Simulation summary

Crystal, Symmetry, System, Functional, Mean density of states in a window of roughly ±0.4 eV centred on E_F [states/eV per atom]
Al3N2As, P63mc, -, r2SCAN+rVV10, 0.088
CuPSe, Pnma, -, HSE06 hybrid DFT, 0.093
Ti3Mo2Ge3C8, "P3m1, No. 156", on the lattice of Ti3Mo2Si3C8, r2SCAN meta-GGA, 0.288
half-Heusler MgPtSb, "F-43m, No. 216", -, DFT-LDA, 0.427